Computed values

Task: estimate the SCAN+rVV10 result for LuSb2O4Cl (P4/mmm).
Answer: mean electron mass 0.27 m_e